LDA gives the manganese mercury selenide MnHg₃Se₄ (P-43m) (no spin) an average volume per atom of 25.9 Å³/atom.
PET-OMat-S (machine-learned potential) predicts that UPdBi₂ intermetallic (P4/nmm) has an elastic stiffness c44 of 19.17 GPa, a highest zone-center phonon frequency of the computed cell of 128.2 cm-1, a νH of 0.353, a longitudinal acoustic velocity (polycrystalline average) of 2.753 km/s, a polycrystalline transverse sound velocity of 1.311 km/s and an elastic Debye temperature θD of 149.5 K.
r2SCAN predicts that UBC (Cmcm) has an average volume per atom of 11.8 Å³/atom.
LDA predicts that Xe (Fm-3m) has a median photon energy hν for optical transitions of 9.878 eV.
PBEsol predicts that CoPt₂Pd intermetallic (P4/mmm) (spins up-down-up-down) has a mean distance to the closest neighbouring atom of 2.622 angstrom.
LDA+SOC gives the strontium zirconium platinum antimonide Sr₂ZrPt₃Sb₄ (P-4m2) (-1.2% biaxial strain in the (001) plane) a calculated E_gap of 0.00 eV.
PET-OMat-S (machine-learned potential) predicts that Ni2In (P-3m1) has a structural energy difference relative to the P63/mmc form of -20.94 meV per atom.
EAM (force field) gives Pt₇Ag intermetallic (Fm-3m) a wavenumber of the lowest-lying optical phonon at the Brillouin zone centre (negative if imaginary) of 68.96 cm-1.